Computed values

Compound  Symmetry  Theory  Shear modulus [GPa]  Young's modulus [GPa]
Ag2CdSiTeSe3  Cm  r2SCAN+rVV10  13  37
HfNb2Mo  Immm  r2SCAN  56  152